Within r²SCAN+rVV10, ordered Ga₀.₅Al₀.₅Bi (I-42d) is found to have a sunlight absorbed by an opaque piece of 55 %, a daylight through a 10 nm film of 34 %, a width of hyperbolic range of 0.00 eV and a mean interband ε2 from 800 to 2500 nm of 9.9.
Within r²SCAN+U, As₂O₈SrV (C2/m) is found to have an electrons per atom (filled shells, V 3d) of 2.9, a band centre from the valence band top (filled shells, V 3d) of -3.27 eV, an electrons per atom (filled shells, As 4s) of 0.5, a band centre from the valence band top (filled shells, As 4s) of -9.14 eV, an electrons per atom (filled shells, As 4p) of 1.2 and a band centre from the valence band top (filled shells, As 4p) of -5.37 eV.
Within r2SCAN, As₂CaO₈Zr (C2/m) is found to have an electrons per atom (filled shells, O 2p) of 5.0 and a band centre from the valence band top (filled shells, O 2p) of -2.53 eV.
Within r2SCAN, Y6PtSe2S3 (C2/m) is found to have a computed band gap with spin-orbit coupling of 0.00 eV.
Within r²SCAN+rVV10, Ba₂GeNSn (P2₁/m) is found to have a resistivity times mean free path along worst axis of 232 ×10⁻¹⁶ Ω m².
N₂Pa₂S (P-3m1) was studied in r2SCAN, where its formation energy equals -2.10 eV per atom.
Fe5O3F7 (C2) was studied in r²SCAN+U shifted to the HSE06 gap, where its refractive index at 589 nm (along b) equals 1.86, its refractive index at 589 nm (at 27° from a) equals 2.01 and its refractive index at 589 nm (at 27° from c) equals 2.21.
HfNa₂Pb₃S₆ (C2/m) was studied in r2SCAN, where its mean electron effective mass equals 0.74 electron masses.
P₂TiW (P-3m1) was studied in r2SCAN, where its volume equals 14.7 Å³ per atom.
Within r2SCAN, Ru₂TiV (P4/mmm) is found to have an electrons per atom (filled shells, Ti 3d) of 2.8, a band centre from the Fermi level (filled shells, Ti 3d) of -3.10 eV, an electrons per atom (filled shells, V 3d) of 3.7, a band centre from the Fermi level (filled shells, V 3d) of -2.71 eV, an electrons per atom (filled shells, Ru 4d) of 7.3 and a band centre from the Fermi level (filled shells, Ru 4d) of -3.45 eV.
Within r²SCAN+U+rVV10, Ba₂Cl₈CrK (P-1) is found to have a volume of 27.5 Å³ per atom.
Al₂NiY (Cmmm) was studied in r2SCAN, where its absorption of a small sphere in water (400 to 700 nm) equals 24 μm²/μm³ and its absorption of a small sphere in water (700 to 1350 nm) equals 6.1 μm²/μm³.
Within r2SCAN, N₃NpSr (C2/m) is found to have a formation energy of -1.16 eV per atom.
Within r2SCAN, Fr2KZnF6 (Fm-3m) is found to have a reflectance (450 nm) of 16 %, a reflectance (550 nm) of 16 %, a reflectance (633 nm) of 8 % and a reflectance (650 nm) of 8 %.
Within r2SCAN, Ag₃In₂La (C2/m) is found to have a plasma frequency of 3.31 eV, a rms Fermi velocity of 5.23 ×10⁵ m/s, a resistivity times mean free path of 25.4 ×10⁻¹⁶ Ω m², a lowest plasma frequency of 2.68 eV, a highest plasma frequency of 3.93 eV and a resistivity times mean free path along best axis of 19.2 ×10⁻¹⁶ Ω m².
Ca₇Mg (I4/mmm) was studied in r2SCAN, where its reflectance (450 nm) equals 68 %, its reflectance (550 nm) equals 77 %, its reflectance (633 nm) equals 79 % and its reflectance (650 nm) equals 79 %.
In₂MnS₂Se₂ (R3m) was studied in r²SCAN+rVV10, where its states at the Fermi level per eV per atom of its element (Mn 3d) equals 0.089, its states at the Fermi level per eV per atom of its element (In 5s) equals 0.003, its states at the Fermi level per eV per atom of its element (In 5p) equals 0.001, its states at the Fermi level per eV per atom of its element (Se 4p) equals 0.002 and its states at the Fermi level per eV per atom of its element (S 3p) equals 0.060.
Within r2SCAN, B₂LaNiRu (I-4m2) is found to have an electrons per atom (filled shells, Ru 4d) of 7.2, a band centre from the Fermi level (filled shells, Ru 4d) of -3.34 eV, an electrons per atom (filled shells, B 2p) of 2.4 and a band centre from the Fermi level (filled shells, B 2p) of -3.36 eV.
Within r2SCAN, Fe₇Pt (Im-3m) is found to have a site moments (Pt) of 0.58 μB.
AsNiO₆Sr₂ (Fm-3m) was studied in r²SCAN+U, where its colour CIELAB (L*) equals 31, its colour CIELAB (a*) equals -9, its colour CIELAB (b*) equals -3 and its colour CIELAB (C*) equals 9.
Ir₂MnZr₃ (Cmmm) was studied in r2SCAN, where its nearest neighbours (Zr–Mn) equals 2.76 Å and its nearest neighbours (Zr–Ir) equals 2.83 Å.
TaNb12Sn3 (Pmmm) was studied in r2SCAN, where its formation energy equals -0.20 eV per atom.
Cl₈LiNa₂Np (P2/m) was studied in r²SCAN+U, where its sizes of spin moments (with spin-orbit coupling, Np) equals 2.06 μB and its net spin moment (with spin-orbit coupling) equals 1.89 μB per formula unit.
Cr₂MnO₆Sn (R3) was studied in r²SCAN+U, where its volume equals 10.7 Å³ per atom.